Calculated properties

## a Se vacancy with added F near the interface of amorphous HfO2 on monolayer WSe2, 1.6 Å into the monolayer WSe2 from interface 1
HSE06+D3(BJ) results
remark: one site in one model; this method missed its lab check
isotropic hyperfine coupling constant A_iso of the 183W nucleus with the most spin density, charge state 0: 12.6 MHz

## W on Ga's site with added H near the interface of amorphous HfO2 on amorphous InGa3Zn2O8, 1.5 Å into the amorphous InGa3Zn2O8 from interface 1
HSE results
remark: one site in one model; this method missed its lab check
isotropic hyperfine coupling constant A_iso of the 183W nucleus with the most spin density, charge state 0: -101.8 MHz

## W-for-Ga substitution with extra H near the interface of a-SiO2 capping a-InGaZnO4 (model 2), in the amorphous InGaZnO4, 2.5 Å away from interface 1
HSE results
remark: one site in one model; the passivant doesn't stay bonded at the defect; its depth differs with its charge; this method missed its lab check
isotropic hyperfine coupling constant A_iso of the 183W nucleus with the most spin density, charge state +1: -89.0 MHz

## near-interface W_In after H addition in a stack of amorphous Al2O3 on (001)-oriented bixbyite In2O3, 0.9 Å inside the bixbyite In2O3 layer, measured from interface 1
HSE results
remark: one site in one model; this method missed its lab check
isotropic hyperfine coupling constant A_iso of the 183W nucleus with the most spin density, charge state 0: -137.9 MHz